Simulation summary

Within DFT (r2SCAN), Ti2RuB2 (space group P4/mbm, tetragonal) is found to have a density of states within about 0.2 eV of the Fermi level of 0.186 states/eV per atom.
In4HgSeTe2 (space group P2/m, monoclinic) (P = 2 GPa) was studied in hybrid DFT (HSE06) (remark: doubtful: differences from other cells or methods may come from unequal k-meshes, smearings or other settings), where its density of states within about 0.2 eV of the Fermi level equals 0.328 states/eV per atom.
ZnLa2 (space group C2/c, monoclinic) (lattice parameters set to MgLa2 values) was studied in DFT (PBEsol), where its density of states within about 0.2 eV of the Fermi level equals 1.291 states/eV per atom, its Drude plasma energy (mean over directions) equals 3.046 eV and its resistivity times mean free path, ρλ (mean over directions) equals 17.03 10⁻¹⁶ Ω m².
Within DFT (PBEsol), NbMoN2 (space group Pnnm, orthorhombic) is found to have a density of states within about 0.2 eV of the Fermi level of 0.441 states/eV per atom, a shear modulus (Hill average) of 198.6 GPa, a Young's modulus (Hill average) of 502.4 GPa, a Poisson's ratio (Hill average) of 0.265, a longitudinal speed of sound in a polycrystal of 8.381 km/s and a transverse speed of sound in a polycrystal of 4.740 km/s.